First-principles data

We ran r²SCAN on a (100)-oriented surface of orthorhombic Mg2ScSn3 intermetallic (space group Cmmm) (4.5 Å thin film) and found that its average nearest-neighbour interatomic distance is 3.031 angstrom, its geometric slab thickness excluding atomic radii is 2.666 angstrom and its smallest interatomic separation is 2.961 angstrom.
We ran PBEsol on a (110) film of Zr3AlN (about 10 Å thick, with Zn for the outermost Al) and found that its average nearest-neighbour interatomic distance is 2.303 angstrom, its height difference Δz between the highest and lowest atoms is 8.316 angstrom and its substituent–host NN distance in the slab is 2.768 angstrom.
When the (010) surface of TiAg2Cu3Al4 (space group Cm) (4.1 Å film) is calculated with r²SCAN, the average nearest-neighbour interatomic distance is 2.537 angstrom, the geometric slab thickness excluding atomic radii is 3.009 angstrom and the smallest interatomic separation is 2.427 angstrom.
We ran HSE06 on a thortveitite-type Mn2As2O7(110) slab (15.7 Å thin film) (remark: not the ground state) and found that its average nearest-neighbour interatomic distance is 1.756 angstrom, its geometric slab thickness excluding atomic radii is 14.86 angstrom and its smallest interatomic separation is 1.661 angstrom.
When a (100)-oriented surface of tetragonal IrRhCo2 intermetallic (space group I-4m2) (7.2 Å thin film) is calculated with r²SCAN, the average nearest-neighbour interatomic distance is 2.534 angstrom, the geometric slab thickness excluding atomic radii is 5.536 angstrom and the smallest interatomic separation is 2.517 angstrom.
When a (010)-oriented surface of orthorhombic TaNb2W2Mo intermetallic (space group Amm2) (6.8 Å thin film) is calculated with r²SCAN, the average nearest-neighbour interatomic distance is 2.733 angstrom, the geometric slab thickness excluding atomic radii is 4.665 angstrom and the smallest interatomic separation is 2.678 angstrom.
We ran r²SCAN on a (001)-oriented surface of monoclinic Au4Ag3In2 intermetallic (space group C2/m) (8.4 Å thin film) and found that its average nearest-neighbour interatomic distance is 2.798 angstrom, its geometric slab thickness excluding atomic radii is 7.206 angstrom and its smallest interatomic separation is 2.796 angstrom.
When the (100) surface of LaRhNiP2 (space group P4/nmm) (12.2 Å film) is calculated with r²SCAN, the average nearest-neighbour interatomic distance is 2.426 angstrom, the geometric slab thickness excluding atomic radii is 10.82 angstrom and the smallest interatomic separation is 2.157 angstrom.
When a (110) film of WMoGe4 (about 9 Å thick, with Ti for the outermost Mo) is calculated with PBEsol, the average nearest-neighbour interatomic distance is 2.620 angstrom, the height difference Δz between the highest and lowest atoms is 7.213 angstrom and the substituent–host NN distance in the slab is 2.687 angstrom.
When a (110)-oriented surface of tetragonal ZrV4Ru5 intermetallic (space group P4/mmm) (8.4 Å thin film) is calculated with r²SCAN, the average nearest-neighbour interatomic distance is 2.498 angstrom, the geometric slab thickness excluding atomic radii is 6.763 angstrom and the smallest interatomic separation is 2.384 angstrom.
When a (100)-oriented surface of tetragonal barium indium telluride (BaIn2Te4) (space group I422) (4.2 Å thin film) is calculated with HSE06, the average nearest-neighbour interatomic distance is 2.916 angstrom, the geometric slab thickness excluding atomic radii is 2.908 angstrom and the smallest interatomic separation is 2.807 angstrom.
We ran r²SCAN on a (110)-oriented surface of tetragonal ScHf4Zn5 intermetallic (space group P4/mmm) (9.2 Å thin film) and found that its average nearest-neighbour interatomic distance is 2.796 angstrom, its geometric slab thickness excluding atomic radii is 7.299 angstrom and its smallest interatomic separation is 2.746 angstrom.
We ran r²SCAN on the (10-10) surface of Sc3PtGa2Al3 (space group P-62m) (5.8 Å film) and found that its average nearest-neighbour interatomic distance is 2.652 angstrom, its geometric slab thickness excluding atomic radii is 4.612 angstrom and its smallest interatomic separation is 2.612 angstrom.
We ran r²SCAN on a (110)-oriented surface of tetragonal Nb2Ru3Al intermetallic (space group P4/mmm) (4.4 Å thin film) and found that its average nearest-neighbour interatomic distance is 2.547 angstrom, its geometric slab thickness excluding atomic radii is 2.263 angstrom and its smallest interatomic separation is 2.513 angstrom.
When a quaternary Heusler SnCoFeTi(110) slab (4.2 Å thin film) is calculated with r²SCAN (remark: doubtful), the average nearest-neighbour interatomic distance is 2.469 angstrom, the geometric slab thickness excluding atomic radii is 2.836 angstrom and the smallest interatomic separation is 2.400 angstrom.
When the (010) surface of Ga5PAs2Sb2 (space group Cm) (4.1 Å film) is calculated with r²SCAN, the average nearest-neighbour interatomic distance is 2.404 angstrom, the geometric slab thickness excluding atomic radii is 3.296 angstrom and the smallest interatomic separation is 2.287 angstrom.
When a (001)-oriented surface of cubic uranium antimonide (USb) (space group Fm-3m) (12.2 Å thin film) is calculated with PBEsol, the average nearest-neighbour interatomic distance is 3.025 angstrom, the geometric slab thickness excluding atomic radii is 9.748 angstrom and the smallest interatomic separation is 2.974 angstrom.
When a (110) film of WMoPt4 (about 8 Å thick, with V for the outermost Mo) is calculated with PBEsol, the average nearest-neighbour interatomic distance is 2.617 angstrom, the height difference Δz between the highest and lowest atoms is 5.770 angstrom and the substituent–host NN distance in the slab is 2.566 angstrom.
We ran r²SCAN on a (110)-oriented surface of tetragonal TiNi4 intermetallic (space group I4/m) (11.9 Å thin film) and found that its average nearest-neighbour interatomic distance is 2.431 angstrom, its geometric slab thickness excluding atomic radii is 10.85 angstrom and its smallest interatomic separation is 2.393 angstrom.
When the (100) surface of La5CoAu2 (space group Pbam) (9.0 Å film) is calculated with r²SCAN, the average nearest-neighbour interatomic distance is 2.877 angstrom, the geometric slab thickness excluding atomic radii is 7.193 angstrom and the smallest interatomic separation is 2.659 angstrom.
We ran HSE06 on a (10-10)-oriented surface of hexagonal gallium aluminum antimonide (Ga2AlSb3) (space group P63mc) (11.2 Å thin film) and found that its average nearest-neighbour interatomic distance is 2.630 angstrom, its geometric slab thickness excluding atomic radii is 9.344 angstrom and its smallest interatomic separation is 2.567 angstrom.
We ran r²SCAN on a hexagonal Fr3OI(10-10) slab (space group P63/mmc) (21.1 Å thin film) and found that its average nearest-neighbour interatomic distance is 3.126 angstrom, its geometric slab thickness excluding atomic radii is 18.83 angstrom and its smallest interatomic separation is 2.851 angstrom.
When the (001) surface of FeCo4Ni8 (space group C2/m) (10.1 Å film) is calculated with PBEsol, the average nearest-neighbour interatomic distance is 2.391 angstrom, the geometric slab thickness excluding atomic radii is 9.032 angstrom and the smallest interatomic separation is 2.339 angstrom.
We ran r²SCAN on the (001) surface of PtSbAs (space group P213) (15.6 Å film) and found that its average nearest-neighbour interatomic distance is 2.532 angstrom, its geometric slab thickness excluding atomic radii is 13.98 angstrom and its smallest interatomic separation is 2.436 angstrom.
When a (010)-oriented surface of monoclinic Ti2WCu4Al intermetallic (space group P21/m) (6.7 Å thin film) is calculated with r²SCAN, the average nearest-neighbour interatomic distance is 2.484 angstrom, the geometric slab thickness excluding atomic radii is 5.032 angstrom and the smallest interatomic separation is 2.426 angstrom.
When a half-Heusler PtLuSb(110) slab (space group F-43m) (11.4 Å thin film) is calculated with PBEsol, the average nearest-neighbour interatomic distance is 2.731 angstrom, the geometric slab thickness excluding atomic radii is 9.432 angstrom and the smallest interatomic separation is 2.639 angstrom.
When a sheet of NbMoSe2Te2 (space group Cm) (2 layers) is calculated with r²SCAN+D3(BJ), the average nearest-neighbour interatomic distance is 2.611 angstrom, the height difference Δz between the highest and lowest atoms is 10.14 angstrom and the avg. interlayer spacing is 6.612 angstrom.
We ran r²SCAN on a (110)-oriented surface of tetragonal Pt5Zn intermetallic (space group P4/mmm) (9.7 Å thin film) and found that its average nearest-neighbour interatomic distance is 2.680 angstrom, its geometric slab thickness excluding atomic radii is 8.095 angstrom and its smallest interatomic separation is 2.594 angstrom.
We ran PBEsol on a (11-20)-oriented surface of rhombohedral lanthanum iron silicide (LaFe2Si) (space group R3m) (7.8 Å thin film) and found that its average nearest-neighbour interatomic distance is 2.444 angstrom, its geometric slab thickness excluding atomic radii is 5.989 angstrom and its smallest interatomic separation is 2.219 angstrom.
When a (100)-oriented surface of tetragonal praseodymium titanium germanide (PrTiGe) (space group P4/nmm) (8.0 Å thin film) is calculated with PBEsol, the average nearest-neighbour interatomic distance is 2.706 angstrom, the geometric slab thickness excluding atomic radii is 6.488 angstrom and the smallest interatomic separation is 2.577 angstrom.
When a tetragonal Sn2Pb3SSe4(100) slab (space group I4/mmm) (4.2 Å thin film) is calculated with r²SCAN, the average nearest-neighbour interatomic distance is 2.776 angstrom, the geometric slab thickness excluding atomic radii is 3.258 angstrom and the smallest interatomic separation is 2.718 angstrom.
We ran HSE06+D3 on a freestanding sheet of monoclinic Sn3ZrS7Se (space group Pm) (1-layer) and found that its average nearest-neighbour interatomic distance is 2.557 angstrom, its height difference Δz between the highest and lowest atoms is 3.072 angstrom, its unit-cell edge length a is 3.664 angstrom and its length of lattice vector b is 12.75 angstrom.